DFT results

| compound | space group | case | method | remark | result |
|---|---|---|---|---|---|
| bixbyite In2O3 | Ia-3, cubic | Be at the In position, charge +1, spin 1, on the In site with 6 O at a mean 2.19 Å, about C1 symmetry, nucleus: O with 4 In at 2.16 to 2.29 Å, 2.62 Å from the atom with the most spin | r²SCAN on HSE06 geometries | a lower, rearranged state exists | electric quadrupole interaction constant eQV_zz/h of O-17 -1.56 MHz; N↑ − N↓ in the atom's Voronoi cell 0.137 electrons |
| adsorbed SiBr3I on Si–Ti-terminated C54-TiSi2(131) (lattice constants ordered a < b < c) | - | - | r²SCAN+rVV10//rev-vdW-DF2 | the same calculation in rev-vdW-DF2 missed its lab check; an adsorbate has partly split; some starts fell apart, so it may be short-lived | E_ads (negative if bound) -2.40 eV; reaction energy of formation from gaseous HBr, SiH4, HI and H2 -5.42 eV |
| wurtzite AlN | P63mc | C on N's site next to Ga on Al's site, charge -1, atom: Ga with 1 C at 1.92 Å and 3 N at 1.98 to 1.99 Å, part of the defect | PBEsol ΔSCF on r²SCAN geometries | such values missed their lab check, which had only other elements | Ga 2p BE shift referenced to the gallium-on-aluminum defect with charge 0 -1.08 eV |
| indium zinc oxide (amorphous, 1 In per 3 Zn) | - | O atom (of a hydroxyl; neighbours Zn at 2.06 Å (which has 4 O), In at 2.16 Å (5 O), In at 2.30 Å (6 O); H at 1.019 Å; 1.02 Å from the defect) at interstitial H (charge +1; as a hydroxyl; nearest metals Zn at 2.3 Å, Zn at 2.4 Å, In at 2.6 Å, In at 2.8 Å and In at 2.9 Å), 1 eV line broadening, absolute energy scale set by the measured peak of ZnO | r²SCAN with half a core hole | not checked against measurements; a learned potential made the glass | O K-edge XAS peak cross-section (1st of 2 peaks) 0.82 Mb; oxygen K-edge photoabsorption cross section at peak 2 of 2 1.43 Mb |
| Pca2₁ ZrO2 with an uncompensated oxygen-vacancy concentration of 1.56% of the O sublattice | - | pseudomorphic to the polar phase's (001) plane biaxially strained by +2%, adopting its own minimum-energy orientation, Zr32O63 cell | GGA-PBEsol | not checked against measurements | total energy difference with respect to the Pca2_1 ferroelectric film -7.8 meV per formula unit |
| gallium zinc oxide (amorphous, 2 Ga per 1 Zn) | - | Ga atom (bonded to 4 O; 3.61 Å from the defect) at an O vacancy with one H 3.4 Å away (charge +1; as H on metal; the missing O was bonded to 2 Ga and 1 Zn; the metals nearest to the vacant site are Ga at 1.7 Å, Ga at 2.0 Å, Zn at 2.1 Å, Ga at 3.3 Å and Zn at 3.4 Å) | HSE06 on r²SCAN geometries | such values missed their lab check; a learned potential made the glass; the sign means little, as η is near 1 | NQCC C_Q for Ga-71 9.9 MHz |
| Ni at the (21-31) twin boundary in hcp Ru | - | substituting for Ru, 1.07 solute atoms per nm² | PBEsol + Landauer transport | the same calculation in r2SCAN missed its lab check on pure metals' clean boundaries; may not be converged | ΔRA relative to the clean boundary 0.022 fΩ m²; specific resistance 0.789 fΩ m²; mean reflection coefficient for electrons 54.4 %; Landauer G/A 0.6893 ×10¹⁵ S/m² |
| α-cristobalite SiO2(101) surface with 2.4 OSi(CH3)3 and 2.4 OH groups per nm² | - | F atom (bonded to Ta; accepting an H bond from O; one of 4 alike) of intact adsorbed TaF5, adsorbate coverage of 0.61 per nm² | HSE06 ΔSCF on r²SCAN+rVV10 geometries | its lab check passed, but had no case like this; one of several forms of this termination | binding energy E_b of the fluorine 1s level with respect to the vacuum level of the surface without adsorbates (calibrated to one measured line) 690.61 eV |
| Ge dangling bond bonded to two Si atoms and one Ge atom near the interface between SiO2 and fully relaxed Si0.75Ge0.25(001) | - | 0.9 Å into the Si0.75Ge0.25 from interface 1, total charge 0, reaction: Ge-H → bare Ge + H in a nearby bond | HISS | one path at one site in one model; more than one step, with one saddle converged; the same calculation in HSE06 missed its lab check | E_a (forward) 2.46 eV |
| CoCl2* dissociation to CoCl* + Cl* on the (111) face of Si-terminated CoSi2 carrying 3.6 N(CH3)2 per nm² | - | slab cell with a surface area of 1.12 nm² | rev-vdW-DF2 | this method puts whole depositions too far uphill | reaction energy with each species adsorbed separately -0.59 eV |
| gallium zinc oxide (amorphous, 5 Ga per 1 Zn) | - | O atom (bonded to 3 Ga; 2.92 Å from the defect) at interstitial H (charge -1; as H on metal; nearest metals Ga at 1.7 Å, Zn at 1.7 Å, Ga at 3.0 Å, Ga at 3.1 Å and Ga at 3.2 Å) | r²SCAN | not checked against measurements; a learned potential made the glass; usually not the lowest form at this charge; includes a lasting rearrangement of the glass; without the cell's charged background, about 0.2 eV higher per unit of positive charge; with the core hole its sign may differ | O 1s XPS binding energy shift (initial-state approximation) referenced to the mean of all O sites in the defect-free film -0.06 eV; initial-state ΔBE(O 1s) vs. the same atom without the defect -0.13 eV |
| amorphous In-Ga oxide (In:Ga = 1:1) | - | Ga atom (with a share of the trapped electrons; neighbours O at 1.83, 1.85 and 1.94 Å; nearest metal In at 2.57 Å; 1.59 Å from the defect) at an O vacancy (charge 0; the missing O was bonded to 1 In and 2 Ga; nearest metals In at 1.3 Å, Ga at 1.6 Å, In at 3.5 Å, Ga at 3.5 Å and Ga at 3.5 Å) | r²SCAN | such values missed their lab check; a learned potential made the glass; includes a lasting rearrangement of the glass | NQCC C_Q for Ga-71 18.8 MHz; electric-field-gradient (EFG) asymmetry η 0.67 |
| gaseous Sn(OEt)3 | - | name: triethoxotin | ωB97M-V//ωB97X-D3(BJ) | not checked against measurements | adiabatic electron affinity E_ea 3.18 eV |
| solid CuCl2 | C2/m | etch reaction CuCl2(s) + H(Me2amd)(g) → CuCl(Me2amd)(g) + HCl(g) (Me2amd = N,N'-dimethylacetamidinate) | rev-vdW-DF2//r²SCAN+rVV10 | only r2SCAN+rVV10 has a lab check's verdict | ΔE_overall per atom removed 1.58 eV |
| dissociation step *RhH(CO)4 → *RhH(CO)3 + *CO on H/Rh(111) with 9.9 H atoms per nm² already on the surface | - | slab cell with a surface area of 1.01 nm² | rev-vdW-DF2 | this method missed its lab check on clean surfaces' barriers; the clean surface was searched harder than the layer | transition-state energy relative to that on the clean surface, both referenced to the gas phase 0.02 eV |
| surface-hydroxylated α-Al2O3(0001) with bridge-bonded OH at an areal density of 15.3 nm⁻² | - | band of the O-H stretch of hydrogen-bonded OH bonded to two Al (the higher in wavenumber of 2 such; one mode per cell) at the reacting site before the step O-SiMe3* + ZnEt2 → O-ZnEt* + SiMe3Et (earlier: SiMe3(NMe2) binds at O-H and loses NMe2 as HNMe2), 1.4 nm² per periodic cell | GGA-PBEsol | not checked against measurements; rough, from few k-points | total in-plane IR intensity per cell (both components added) 100 km/mol |
| Ge on Ga's site near the interface of amorphous HfO2 on amorphous InGa3Zn2O8 | - | 0.6 Å into the amorphous InGa3Zn2O8 from interface 2, at a site bonded to 4 O | TASK | one site in one model; shallow levels aren't counted; includes a wider rearrangement of the stack | equilibrium charge state over the entire bandgap of amorphous InGa3Zn2O8 1 e |
| reaction Ir(EtCp)(cod)* → Ir(EtCp)* + cod* on Ir(111) precovered with 5.6 NH per nm² | - | 1.61 nm² cell, cod: 1,5-cyclooctadiene | optB88-vdW//rev-vdW-DF2 | the same calculation in rev-vdW-DF2 missed its lab check on clean surfaces' barriers; the layer has a lower arrangement that the search missed; the search may have missed a lower arrangement of the layer; the path may rise further; only an estimate, as no saddle converged; DFT didn't follow the whole path | activation energy from the adsorbed reactant 2.32 eV; E_a,app (from the gas-phase reactant) 0.95 eV |
| rock salt AlN with B on 4.17% of the cation sites and Lu on 4.17% of the cation sites | - | stress-free, one quasi-random Al44B2Lu2N48 cell | HSE06 on r²SCAN+rVV10 geometries | not checked against measurements | VBO vs. wurtzite phase, anion-site alignment 0.95 eV; CBO with respect to the wurtzite phase (anion-aligned, positive if higher than in wurtzite) 0.07 eV |
| saddle point for the gas-phase Ga(CH3)3 + PH3 → Ga(CH3)2(PH2) + CH4 protonolysis reaction | - | via the spin-singlet route | ωB97X-D3(BJ) | - | Ga-C distance (breaking bond) 2.16 Å; bond order (Mayer) of the Ga–C bond undergoing cleavage 0.61; H-P distance (breaking bond) 1.78 Å; bond order (Mayer) of the H–P bond undergoing cleavage 0.45; forming Ga–P bond length 2.53 Å; Mayer bond order of the forming Ga-P bond 0.48 |
| β-Si3N4(0001) with 6.0 NH2 and 6.0 NH per nm² | - | etch step (*N)2(*NH)SiF + HF(g) + NH3(g) → (*N)(*NH)SiF2 + *NH + NH3(g) (HF breaking the Si-N back bond (to *N), with NH3 as the proton's relay), 1.50 nm² cell | transition-state theory on r²SCAN+rVV10 | this method missed its lab check on barriers; a higher saddle may lie on the way; the saddle covers only a later part of the step | log10(k/s⁻¹) from the adsorbed state at 25 °C -8.9; log10(k/s⁻¹) from the adsorbed state at 250 °C 0.3; log10(k/s⁻¹) from the adsorbed state at 600 °C 5.3 |
| CH3CH2O on CO/Mo(110) at a precoverage of 10.7 CO/nm² | - | slab cell with a surface area of 1.12 nm² | r²SCAN+rVV10//rev-vdW-DF2 | the same calculation in rev-vdW-DF2 missed its lab check on clean surfaces | reaction energy to form it from the gases CH4, H2O and H2 0.58 eV; weakening of adsorption relative to the clean surface (positive if weaker) 0.72 eV |
| Ga3AlP4 | P-43m, cubic | Ba at the Ga position, chemically ordered alloy | r²SCAN with HSE06 band edges | this method missed its lab check on levels | E_ZPL (electron capture, initial charge 0) 1.20 eV; structural relaxation energy after a defect of charge 0 captures an electron 0.27 eV; mean phonon energy E_ph for capture of an electron by the 0 charge state 22 meV; classical barrier height E_b for radiationless electron capture at defect charge 0 0.78 eV; luminescence band width at 300 K for capture of an electron by the defect with charge 0 0.29 eV |
| reaction [Pb(CH2N5)(H2O)4]⁺ + CH2N5⁻ ⇌ [Pb(CH2N5)2(H2O)3] + H2O in water | - | ligand, in any protonation state: 5-aminotetrazolate | r²SCAN-D4/SMD//B3LYP-D4 with 12 explicit outer waters | the same calculation in ωB97M-V/SMD missed its lab check; the method's mean absolute error on like measurements is 2.9 log units | binding constant expressed as log10 K at 25 °C 0.0 |
| antiparallel bilayer of GaSe-type InS on SnSe2 with its upper layer shifted 5/6 of the cell's long diagonal from AbC CbbC stacking | - | bottom-to-top lettering, capital letters mark anions, one common strained lattice for all layers, AbC AccA registry at 1/3 | r²SCAN+rVV10 | not checked against measurements | energy relative to AbC AccA stacking 51.79 meV per unit cell; d_int (distance between the layers' facing atomic planes) 3.515 Å; electrostatic potential jump from the vacuum below to the vacuum above 3.6 mV |
| W | Im-3m | ordered alloy with Re on 1 of 16 W sites, neutral W15Re cell of symmetry Pm-3m, in tension along [100], other stresses relaxed | r²SCAN | - | σ_true (tension, ε = 1%) 4.09 GPa; σ_true (tension, ε = 2.5%) 9.81 GPa; σ_true (tension, ε = 5%) 18.4 GPa; σ_true (tension, ε = 7.5%) 25.1 GPa; σ_true (tension, ε = 10%) 29.2 GPa; σ_true (tension, ε = 12.5%) 30.9 GPa |
| Si2N2O | Cmc21, orthorhombic | sinoite structure, axes c < b < a, uniaxial tension along [100], other stresses relaxed | r²SCAN | - | lowest normal-mode frequency of a small supercell at tensile strain ε = 20% (centre-of-mass translations omitted, negative for an unstable mode) 6.97 THz; lowest normal-mode frequency of a small supercell at tensile strain ε = 27.5% (centre-of-mass translations omitted, negative for an unstable mode) 1.63 THz |
| clean GaP(001)-2×4 with mixed dimers | - | reaction Si2H6(g) → SiH3* + SiH3* (dissociative adsorption; SiH3 goes to the Ga atom and SiH3 to the P atom) at the two atoms of one dimer (bare Ga and bare P), 2.36 nm² cell | transition-state theory on RPBE//r²SCAN+rVV10 | r2SCAN+rVV10 missed its lab check on barriers; the path's product lies well above the lowest | log10 of the barrier-crossing rate in s⁻¹ per vacant site from the gas phase at 400 °C and 1 Torr -6.8; log10 of the barrier-crossing rate in s⁻¹ per vacant site from the gas phase at 550 °C and 1 Torr -5.2; log10 of the barrier-crossing rate in s⁻¹ per vacant site from the gas phase at 700 °C and 1 Torr -4.0 |
| amorphous In-Zn oxide (In:Zn = 1:5) | - | 14 non-hydroxyl O atoms (those within 4 Å of the defect) at two interstitial H from a split H2 (charge 0; as one H on metal and a hydroxyl; the metals nearest to either H are Zn at 1.6 Å, Zn at 2.4 Å, Zn at 2.5 Å, In at 2.6 Å and In at 2.7 Å) | r²SCAN | not checked against measurements; a learned potential made the glass; includes a lasting rearrangement of the glass | average initial-state O 1s BE shift vs. the same atoms in the defect-free cell 0.02 eV |
| Nb_Al in a-Al2O3 between ruthenium electrodes with (0001) surfaces | - | at interface 1, 2.1 Å away from the last atomic plane of the electrode, bonded to 3×O and 2×Ru, 10.5×10¹³ cm⁻² | LAK | one site in one model; not checked against measurements | formation energy at the electrode's Fermi level (against bcc Nb and fcc Al) 1.40 eV |
| amorphous GeS2 network | - | reaction S-S + HCl → S-Cl + H-S of one molecule with one S-S bond, one bond chosen as typical (2.06 Å), attacked S coordinated by 1 S and 1 Ge, leaving S by 1 S and 1 Ge, angle to the bond 95° | transition-state theory on r²SCAN+rVV10 | not checked against measurements; a learned potential made the glass; other bonds change too; may be several orders of magnitude too high; the highest of 2 saddles; no tunnelling or back reaction | log₁₀ k (k in s⁻¹, from the reactant complex, 25 °C) -11.7; log₁₀ k_eff (effective rate per bond in s⁻¹, equilibrium with 1 bar gas, 25 °C) -16.8 |
| a-InGaZnO (In:Ga:Zn = 2:3:1) | - | Ga atom (bonded to 6 O; to 5 O without the defect; 2.48 Å from the defect) at an O vacancy holding two H (charge +2; as one H on metal and a hydroxyl; the missing O was bonded to 2 In and 2 Ga; nearest metals Ga at 1.9 Å, Ga at 2.4 Å, In at 2.5 Å, In at 3.0 Å and In at 3.4 Å) | r²SCAN | not checked against measurements; a learned potential made the glass; without the cell's charged background, about 0.2 eV higher per unit of positive charge; with the core hole its sign may differ | Ga 1s XPS binding energy shift (initial-state approximation) referenced to the mean of all Ga sites in the defect-free film 0.27 eV; initial-state ΔBE(Ga 1s) vs. the same atom without the defect 0.51 eV |